Formula, Space group, System, Functional, Remark, Isotropic hyperfine coupling constant of ¹⁷⁷Hf [MHz], ¹⁷⁷Hf anisotropic hyperfine parameter b (A∥ = a + 2b) [MHz]
HfO2, Pca21, "Al on Hf's site next to N on O's site, charge +3, spin 1/2, on the O site with 3 Hf at a mean 2.10 Å, about C1 symmetry, nucleus: Hf with 7 O at 2.08 to 2.28 Å, 3.01 Å from the atom with the most spin", r²SCAN on HSE06 geometries, the electron may be partly the host's own; the isotropic part lacks core polarization, 6.17, 0.94
hafnium zirconate, #7, "O_i–W_Hf, polar orthorhombic phase, Hf and Zr in alternate (001) planes, charge +1, spin 1/2, about C1 symmetry, nucleus: Hf with 7 O at 2.02 to 2.25 Å, 3.14 Å from the atom with the most spin", HSE06 hybrid DFT, hardly checked against measurements for such a metal; this charge is never the stable one; the isotropic part lacks core polarization, -3.39, -0.14
tetragonal hafnium(IV) silicate, #141, "Co_Hf, charge +1, spin 3, about C1 symmetry, nucleus: Hf with 8 O at 2.07 to 2.28 Å, 3.87 Å from the atom with the most spin", HSE06 hybrid DFT, "hardly checked against measurements for such a metal; a lower, rearranged state exists; the ground state is unsure; the isotropic part lacks core polarization", -3.09, -0.11
sapphire (aluminum(III) oxide), -, "Hf_Al–C_Al, charge +1, spin 1/2, about C3 symmetry, nucleus: Hf with 6 O at 1.99 to 2.08 Å, part of the defect, 3.09 Å from the atom with the most spin", PBEsol on HSE06 geometries, this charge is never the stable one; the isotropic part lacks core polarization, -3.74, 0.27
beta-Si3N4, P63/m, "Hf on Si's site next to a vacancy of N, charge -2, spin 1/2, on the N site with 3 Si at a mean 1.74 Å, about Cs symmetry, nucleus: Hf with 3 N at 2.06 to 2.07 Å, part of the defect and with the most spin", DD-PBE0 on HSE06 geometries, "hardly checked against measurements for such a metal; the orbital term is left out, and may be large; the isotropic part lacks core polarization", -8.45, 16.3